At the DFT-r2SCAN level, AuSn5 (Cmmm) shows a states at the Fermi level per eV per atom of its element (Au 5d) of 0.099, a states at the Fermi level per eV per atom of its element (Sn 5s) of 0.076 and a states at the Fermi level per eV per atom of its element (Sn 5p) of 0.42.
At the r²SCAN+U level, KNa4FeO4 (Pbca) shows an energy of formation of -1.62 eV/atom.
According to DFT-r2SCAN, PdCrTe3 (R-3) has a states at Fermi level with spin-orbit coupling of 0.57 per eV per atom.
According to DFT-r2SCAN, ScPtGa (Pnma) has a quadrupole coupling size (Ga) of 43.5 MHz and a highest NQR line (Ga) of 21.8 MHz.